Computed values

r²SCAN predicts that one bromine atom introduced into the amorphous WSi₂ structure (in one cell, at the most stable site, with nearby atoms W 2.55, W 2.59, Si 2.86, W 2.96 Å away) (remark: a most stable site has a host atom moved to another place, and a lower one may have been missed; a learned potential made the glass) has a ν_min of the three Br modes (host fixed) of 131 1/cm, a frozen-host Br vibrational frequency ν_2 (second of three in ascending order) of 162 1/cm and a highest of the three normal-mode frequencies of bromine in a rigid host of 217 1/cm.